{"formula": "ordered Ba₀.₅Sr₀.₅Si₂", "sg": "P2/m, monoclinic", "case": "+1.5% (010) biaxial strain", "xc": "GGA-PBEsol", "electronic density of states near the Fermi level (within about 0.2 eV) [states/eV per atom]": 0.269, "elastic strain energy [meV/atom]": 3.445, "average of the two in-plane principal stresses (tension taken as positive) [GPa]": 1.614}
{"formula": "CNNbTa", "sg": "P3m1, trigonal", "case": "+1% (0001) biaxial strain", "xc": "LDA", "electronic density of states near the Fermi level (within about 0.2 eV) [states/eV per atom]": 0.430, "Fermi-surface average of vF [10⁵ m/s]": 4.520}
{"formula": "zinc-blende FeN", "sg": "F-43m", "case": "+2.4% biaxial strain in the (001) plane", "xc": "r²SCAN", "electronic density of states near the Fermi level (within about 0.2 eV) [states/eV per atom]": 0.574, "Fermi-surface average of vF [10⁵ m/s]": 3.897, "elastic strain energy [meV/atom]": 10.09, "average of the two in-plane principal stresses (tension taken as positive) [GPa]": 7.139}
{"formula": "Ni₃Pd", "sg": "P4/mmm, tetragonal", "xc": "AM05", "electronic density of states near the Fermi level (within about 0.2 eV) [states/eV per atom]": 1.817, "spin polarization ratio near the Fermi energy [%]": -78.37, "max. atomic spin moment ms [μB]": 0.709}
{"formula": "CInMgZr", "sg": "P-6m2, hexagonal", "xc": "GGA-PBEsol", "electronic density of states near the Fermi level (within about 0.2 eV) [states/eV per atom]": 0.327}
{"formula": "Bi₂HgPb", "sg": "P3m1, trigonal", "xc": "PW91", "electronic density of states near the Fermi level (within about 0.2 eV) [states/eV per atom]": 0.336}
{"formula": "HfZrCrN3", "sg": "P3m1", "xc": "SCAN", "remark": "not the ground state", "electronic density of states near the Fermi level (within about 0.2 eV) [states/eV per atom]": 0.271, "spin polarization ratio near the Fermi energy [%]": -11.56, "max. atomic spin moment ms [μB]": 2.296}
{"formula": "NbSSe₃W", "sg": "P3m1, trigonal", "xc": "LDA", "electronic density of states near the Fermi level (within about 0.2 eV) [states/eV per atom]": 0.458}
{"formula": "Ti2PN", "sg": "P4/mmm", "case": "at 6 GPa", "xc": "LDA", "electronic density of states near the Fermi level (within about 0.2 eV) [states/eV per atom]": 0.550, "Fermi-surface average of vF [10⁵ m/s]": 5.299}
{"formula": "cerium(III) vanadium(III) oxide", "sg": "Pm-3m, cubic", "xc": "TPSS", "electronic density of states near the Fermi level (within about 0.2 eV) [states/eV per atom]": 1.582, "spin polarization ratio near the Fermi energy [%]": 90.58, "max. atomic spin moment ms [μB]": 1.556}
{"formula": "Al₆NbTi", "sg": "C2/m, monoclinic", "case": "-2% (100) biaxial strain", "xc": "WC", "electronic density of states near the Fermi level (within about 0.2 eV) [states/eV per atom]": 0.292}
{"formula": "AlRuTaTi", "sg": "P4mm, tetragonal", "case": "fixed TiTaRuCo cell", "xc": "LDA", "electronic density of states near the Fermi level (within about 0.2 eV) [states/eV per atom]": 1.018, "Fermi-surface average of vF [10⁵ m/s]": 1.898}
{"formula": "MoN₂Zr", "sg": "P-3m1, trigonal", "case": "+1% (11-20) biaxial strain", "xc": "GGA-PBEsol", "electronic density of states near the Fermi level (within about 0.2 eV) [states/eV per atom]": 0.318}
{"formula": "B₄Co₂FeNi", "sg": "Pm, monoclinic", "xc": "GGA-PBEsol", "remark": "doubtful", "electronic density of states near the Fermi level (within about 0.2 eV) [states/eV per atom]": 0.220}
{"formula": "MgCuSSe", "sg": "P3m1", "xc": "r²SCAN", "electronic density of states near the Fermi level (within about 0.2 eV) [states/eV per atom]": 0.534, "Fermi-surface average of vF [10⁵ m/s]": 3.466}
{"formula": "NbMoCo4", "sg": "F-43m", "case": "+3% uniaxial strain along [111], other dimensions held", "xc": "GGA-PBEsol", "electronic density of states near the Fermi level (within about 0.2 eV) [states/eV per atom]": 1.785, "uniaxial stress (tension positive) [GPa]": 11.89}
{"formula": "NiSi", "sg": "Pmmn", "case": "+1.2% biaxial strain in the (010) plane", "xc": "GGA-PBEsol", "electronic density of states near the Fermi level (within about 0.2 eV) [states/eV per atom]": 0.279, "Fermi-surface average of vF [10⁵ m/s]": 5.878, "elastic strain energy [meV/atom]": 2.278, "average of the two in-plane principal stresses (tension taken as positive) [GPa]": 2.443}
{"formula": "Ti2PdZn", "sg": "P4/mmm", "xc": "GGA-PBEsol", "electronic density of states near the Fermi level (within about 0.2 eV) [states/eV per atom]": 1.037, "Fermi-surface average of vF [10⁵ m/s]": 2.626}
{"formula": "NbPtS₄", "sg": "P2/m, monoclinic", "case": "at 1 GPa", "xc": "LDA", "electronic density of states near the Fermi level (within about 0.2 eV) [states/eV per atom]": 0.621}
{"formula": "B19 WIr", "sg": "Pmma", "xc": "LAK", "electronic density of states near the Fermi level (within about 0.2 eV) [states/eV per atom]": 0.576, "Fermi-surface average of vF [10⁵ m/s]": 5.960}
{"formula": "GeSi5C2", "sg": "R3m", "case": "+2% biaxial strain in the (0001) plane, other dimensions held", "xc": "LDA", "electronic density of states near the Fermi level (within about 0.2 eV) [states/eV per atom]": 0.224}
{"formula": "CrNbS4", "case": "sheet, on the lattice of CrNbSe4", "xc": "GGA-PBE", "electronic density of states near the Fermi level (within about 0.2 eV) [states/eV per atom]": 0.359, "spin polarization ratio near the Fermi energy [%]": 54.20, "max. atomic spin moment ms [μB]": 2.505}
{"formula": "CN₂Nb₂Zr", "sg": "P-3m1, trigonal", "xc": "LDA (VWN)", "electronic density of states near the Fermi level (within about 0.2 eV) [states/eV per atom]": 0.383}
{"formula": "NbO₄V", "sg": "Cmmm, orthorhombic", "case": "under uniaxial strain of -3.6% in the [100] direction", "xc": "GGA-PBEsol", "electronic density of states near the Fermi level (within about 0.2 eV) [states/eV per atom]": 0.681, "spin polarization ratio near the Fermi energy [%]": 86.22, "max. atomic spin moment ms [μB]": 1.568, "elastic strain energy [meV/atom]": 19.43, "uniaxial stress (tension positive) [GPa]": -13.92}